SevenNet-0 (machine-learned potential) run on Cd2Sn2SeTe3 [Pm] finished: shear modulus (Hill average) = 5.55 GPa, Young's modulus (Hill average) = 15.50 GPa, highest zone-centre vibration of the computed cell = 156.0 cm⁻¹, Poisson's ratio (Hill average) = 0.396, longitudinal speed of sound in a polycrystal = 2.395 km/s, transverse speed of sound in a polycrystal = 0.994 km/s
PET-OMat-S (machine-learned potential) run on MgEu3Se2Te2 [R3m] finished: shear modulus (Hill average) = 22.70 GPa, Young's modulus (Hill average) = 57.48 GPa, elastic constant C11 = 66.09 GPa, elastic constant C12 = 27.01 GPa, elastic constant C13 = 28.81 GPa, elastic constant C33 = 67.41 GPa
PBEsol run on CsIF6 [R-3] finished: shear modulus (Hill average) = 5.51 GPa, Young's modulus (Hill average) = 13.66 GPa, elastic constant C11 = 19.18 GPa, elastic constant C12 = 4.33 GPa, elastic constant C13 = 2.83 GPa
EAM (force field) run on Cu5AgPt4 [Pmmm] finished: shear modulus (Hill average) = 46.49 GPa, Young's modulus (Hill average) = 126.8 GPa, Poisson's ratio (Hill average) = 0.364, longitudinal speed of sound in a polycrystal = 3.780 km/s, transverse speed of sound in a polycrystal = 1.746 km/s, elastic Debye temperature = 248.2 K
MACE-MPA-0 (machine-learned potential) run on RuTiHf2N4 [P2/m] finished: shear modulus (Hill average) = 80.93 GPa, Young's modulus (Hill average) = 213.0 GPa, Poisson's ratio (Hill average) = 0.316, longitudinal speed of sound in a polycrystal = 5.258 km/s, transverse speed of sound in a polycrystal = 2.727 km/s, elastic Debye temperature = 412.1 K
MACE-MPA-0 (machine-learned potential) run on ZrGeO4 [Cmmm] finished: shear modulus (Hill average) = 96.35 GPa, Young's modulus (Hill average) = 248.4 GPa, Poisson's ratio (Hill average) = 0.289, longitudinal speed of sound in a polycrystal = 7.707 km/s, transverse speed of sound in a polycrystal = 4.198 km/s, elastic Debye temperature = 617.0 K
PBEsol run on In3P2As [Imm2] finished: shear modulus (Hill average) = 30.33 GPa, Young's modulus (Hill average) = 78.36 GPa, Poisson's ratio (Hill average) = 0.292, Vickers hardness (empirical estimate) = 4.579 GPa, longitudinal speed of sound in a polycrystal = 4.514 km/s
MACE-MPA-0 (machine-learned potential) run on RuZrK2O6 [Fm-3m] finished: shear modulus (Hill average) = 74.74 GPa, Young's modulus (Hill average) = 190.7 GPa, elastic constant C11 = 290.8 GPa, elastic constant C12 = 67.17 GPa, elastic constant C44 = 56.78 GPa, Poisson's ratio (Hill average) = 0.276
PET-OMAD-S (machine-learned potential) run on CuAg2C3N3S3 [Cm] finished: shear modulus (Hill average) = 8.95 GPa, Young's modulus (Hill average) = 24.89 GPa, highest zone-centre vibration of the computed cell = 2178 cm⁻¹, energy of mixing from CuCNS and AgCNS in the R3m structure = 2.570 meV/atom, Poisson's ratio (Hill average) = 0.391, longitudinal speed of sound in a polycrystal = 3.966 km/s
rev-vdW-DF2 run on SnIn2CdAs4 [I-42m] finished: shear modulus (Hill average) = 22.58 GPa, Young's modulus (Hill average) = 58.60 GPa, elastic constant C11 = 67.95 GPa, elastic constant C12 = 38.70 GPa, elastic constant C13 = 38.43 GPa, elastic constant C33 = 66.99 GPa
PET-OMAD-S+D3(BJ) (machine-learned potential) run on TlSr2RbI6 [R3] finished: shear modulus (Hill average) = 3.57 GPa, Young's modulus (Hill average) = 10.02 GPa, elastic constant C11 = 25.08 GPa, elastic constant C12 = 20.79 GPa, elastic constant C13 = 13.28 GPa, elastic constant C33 = 17.41 GPa
PET-MAD-S 1.6 (machine-learned potential) run on Ga2InB2As5 [Imm2] finished: shear modulus (Hill average) = 54.59 GPa, Young's modulus (Hill average) = 134.0 GPa, highest zone-centre vibration of the computed cell = 582.1 cm⁻¹, energy of mixing from InGa4As5 and InB4As5 in the Imm2 structure = 70.68 meV/atom, Poisson's ratio (Hill average) = 0.227, Vickers hardness (empirical estimate) = 8.242 GPa
MACE-MPA-0 (machine-learned potential) run on OsSc2Mg3 [P4/mmm] finished: shear modulus (Hill average) = 31.34 GPa, Young's modulus (Hill average) = 77.90 GPa, elastic constant C11 = 133.7 GPa, elastic constant C12 = 27.20 GPa, elastic constant C13 = 37.30 GPa, elastic constant C33 = 44.73 GPa
PBEsol run on Ga2SSe2 [Imm2] finished: shear modulus (Hill average) = 21.52 GPa, Young's modulus (Hill average) = 52.94 GPa, Poisson's ratio (Hill average) = 0.230, longitudinal speed of sound in a polycrystal = 3.625 km/s, transverse speed of sound in a polycrystal = 2.147 km/s
PET-MAD-S 1.6 (machine-learned potential) run on RhScLa [P4/nmm] (remark: doubtful: it relaxed to a cell whose proportions differ from the given one's by over 8%) finished: shear modulus (Hill average) = 6.04 GPa, Young's modulus (Hill average) = 17.63 GPa, elastic constant C11 = 78.86 GPa, elastic constant C12 = 62.68 GPa, elastic constant C13 = 64.06 GPa, elastic constant C33 = 107.7 GPa
MACE-MPA-0 (machine-learned potential) run on Cd4LaCa3Si4 [C2/m] (remark: doubtful: it relaxed to a cell whose proportions differ from the given one's by over 8%) finished: shear modulus (Hill average) = 32.45 GPa, Young's modulus (Hill average) = 80.58 GPa, highest zone-centre vibration of the computed cell = 264.9 cm⁻¹, energy of mixing from LaCdSi and CaCdSi in the P63/mmc structure = -10.44 meV/atom, Poisson's ratio (Hill average) = 0.242, longitudinal speed of sound in a polycrystal = 4.428 km/s